[r2SCAN+rVV10] SnBa4TeBr2 (P2/m): atomic volume = 41 Å^3/atom
[r2SCAN+rVV10] NH4PH2S2 (Cmme): atomic volume = 12 Å^3/atom
[r2SCAN+rVV10] PuAgKBr5 (C2/c): atomic volume = 34 Å^3/atom
[r²SCAN] Pd2Y5Te (I4/mcm): atomic volume = 26 Å^3/atom